First-principles data

formula & space group & system & functional & remark & result & expt. \\
\hline
Mg2Cd3Se2Te3 & Imm2 & Va(Te) (q = 0) (next to 2 Cd and 2 Mg), supercell size: 30 atoms, reference: pure elements & r2SCAN+D3(BJ) & doubtful: it includes the strain energy of another functional's geometry & defect formation enthalpy ΔHf 3.2 eV & - \\
ordered GeS0.5Te0.5 & P21/m & (010) surface plane, slab thickness = 4.0 Å & HSE06 & - & E_vac − E_VBM 5.0 eV & - \\
Rb2YScS4 & P-3m1 & (11-20) surface plane, slab thickness = 3.9 Å & r2SCAN & - & E_vac − E_CBM 2.1 eV & - \\
In4Ga2PAs5 & Pm & In(Ga) (q = 0) (site 1 of 2), supercell size: 24 atoms, reference: pure elements & rev-vdW-DF2 & doubtful: it includes the strain energy of another functional's geometry & defect formation enthalpy ΔHf 0.4 eV & - \\
InGa5Al2N8 & P-42m & Si(Ga) (site 1 of 2), 1 in every 10 substituted & PBEsol+D3(BJ) & - & theoretical largest gap near EF 2.007 eV; theoretical electronic gap between occupied and empty levels 0.000 eV & - \\
BaAs2P & C2/m & (001) surface plane, slab thickness = 13.5 Å & r2SCAN+SOC & doubtful: it includes the strain energy of another functional's geometry & surface formation energy 0.7 J/m^2 & - \\
potassium lanthanum sulfide & R-3m & (11-20) surface plane, slab thickness = 6.4 Å & PET-MAD-S 1.6 (machine-learned potential) & - & surface formation energy 0.8 J/m^2 & - \\
Ni2AlO4 & I41/amd & Si(Al), 1 in every 4 substituted & HISS & doubtful: the run may have ended in a false, metastable or unconverged electronic or spin state & highest spin moment of any atom 1.592 Bohr magnetons & - \\
silver(I) chloride & - & (001)-oriented film, ~8 Å thick, outermost Ag replaced by Rb & r2SCAN & - & density of states within about 0.2 eV of the Fermi energy 0.176 states/eV per atom & - \\
Y2Pt4Ge3Si & P-4m2 & Si(Pt) (q = 0) (site 2 of 3), simulation box of 30 atoms & PBEsol & - & density of states within about 0.4 eV of the Fermi energy 0.381 states/eV per atom & - \\
La2YO3 & P-3m1 & (11-20) surface, 10.5 Å film & SevenNet-0 (machine-learned potential) & - & surface formation energy 0.9 J/m^2 & - \\
Co4PdNi & P-6m2 & (11-20) surface plane, slab thickness = 7.6 Å & r2SCAN & - & theoretical bandgap energy 0.0 eV & - \\
HfNb2TiO8 & Imm2 & (100) surface plane, slab thickness = 10.1 Å & MACE-MPA-0 (machine-learned potential) & doubtful: a label or description may not fit the structure that was computed & surface formation energy 0.8 J/m^2 & - \\
modified spinel zinc silicate & - & In(Si), 1 in every 4 substituted & r2SCAN & - & lattice parameter a 5.792 angstrom; length of lattice vector b 11.77 angstrom; cell length c 8.508 angstrom; doped-site bond distance d_avg, averaged over the 4 nearest neighbours 2.034 angstrom; volume change per atom 4.833 % & - \\
Ti6CuRhPt4 & I4/mmm & - & BLYP & doubtful: it includes the strain energy of another functional's geometry & formation enthalpy -0.7 eV per atom & - \\
RuIr & P-6m2 & (11-20) surface plane, slab thickness = 5.4 Å & r2SCAN & - & workfunction 4.7 eV & - \\
Co2Al5 & P63/mmc & Re(Co) (12-fold site), 1 in every 8 substituted & r2SCAN & - & substitutional energy 0.8 eV & - \\
Ag2SnSTe2 & Cmc21 & (100) surface, 19.9 Å film & TASK & - & E_vac − E_CBM 4.2 eV & - \\
beryllium diphosphide & P21/c & - & r2SCAN & - & V/N 16 Å³/atom & - \\
Ba2Au3Sn4Ge & P-4m2 & Sn(Au) (q = 0) (5-fold site), simulation box of 30 atoms & HSE06 & - & density of states within about 0.4 eV of the Fermi energy 0.293 states/eV per atom & - \\
MoCo2Ni & Fmmm & - & r2SCAN+rVV10 & - & density of states within about 0.4 eV of the Fermi energy 1.105 states/eV per atom & - \\
Pd5Zn2Si & Pbam & - & r2SCAN & - & lattice parameter a 5.417 angstrom; length of lattice vector b 10.30 angstrom; cell length c 4.035 angstrom; mass density 10.19 g/cm³; avg. NN distance rNN 2.492 angstrom; shortest nearest-neighbor distance 2.404 angstrom & - \\
Y4Zn3Sn & R-3m & Ca(Y) (next to 1 Sn, 6 Y and 7 Zn), 1 in every 16 substituted & r2SCAN & - & substitutional energy 0.3 eV & - \\
BaZn2Sb2 & Pnma & (010) surface plane, slab thickness = 9.0 Å & LDA & - & E_vac − E_CBM 2.9 eV & - \\
Cs2PoCl2Br4 & I4/mmm & (101) surface, 18.8 Å film & PBEsol & - & E_vac − E_VBM 6.3 eV & - \\
Cu2HgPbS3Se & Cm & - & r2SCAN & - & density of states within about 0.4 eV of the Fermi energy 0.340 states/eV per atom & - \\
Ba2Ga2Al2Se5S3 & P1 & - & PET-OMAD-S+D3(BJ) (machine-learned potential) & - & formation enthalpy -1.3 eV per atom & - \\
CoNiCu2 & P3m1 & (11-20) surface plane, slab thickness = 7.4 Å & N12 & - & magnetization M 0.5 μB per atom & - \\
YMn2GeSi & - & (100)-oriented film, ~8 Å thick, outermost Mn replaced by Cr & r2SCAN & - & theoretical bandgap energy 0.0 eV & - \\
aluminum tetraoxycarbide & Cmc21 & Re(Al) (site 3 of 3), 1 in every 16 substituted & r2SCAN & doubtful & theoretical largest gap near EF 1.316 eV & - \\
NaCl-type tin(II) telluride & - & Ta(Sn), 1 in every 16 substituted & HISS & doubtful & theoretical largest gap near EF 0.421 eV; theoretical electronic gap between occupied and empty levels 0.421 eV & undoped SnTe (NaCl type, Fm-3m): band gap 0.18 eV (300 K) \\
Nb3Co3GeSi2 & P-6 & - & LAK & - & density of states within about 0.4 eV of the Fermi energy 0.659 states/eV per atom; DOS spin polarization near EF -2.68 %; highest spin moment of any atom 1.107 Bohr magnetons & - \\